{"formula": "MoNi6Si6", "sg": "P6/mmm", "xc": "MACE-MPA-0 (machine-learned potential)", "volume [Å^3/atom]": 11.7}